amorphous SiO₂/HfO₂ gate stack with 50% Al–50% Po oxide dipole layer by r2SCAN (remark: a learned potential made the glass) → extra thickness 2.58 angstrom, formation energy E_f per cation (crystalline oxide reference) 0.135 eV
amorphous SiO2/HfO2 with an oxide layer of 75% Be and 25% Al by r2SCAN (remark: a learned potential made the glass) → extra thickness 1.37 angstrom, formation energy E_f per cation (crystalline oxide reference) 0.480 eV